Simulation summary

formula, theory, remark, length of the breaking C-Si bond in the transition state [Å], magnitude of the imaginary frequency at the transition state in the rigid-slab approximation [cm-1], net QTAIM charge on the adsorbate in the transition state [e], zero-point energy correction to the forward activation energy [eV]
SiICH₃(ads) → CH₃(ads) + SiI(ads) on Mo₅Si₃(110) with Si termination, rev-vdW-DF2, -, 2.27, 272, -0.50, -0.05
surface reaction SiH₃CH₃_ads → CH₃_ads + SiH₃_ads over W(110), rev-vdW-DF2, it probably has a faster way to split, 2.41, 274, -0.77, -0.03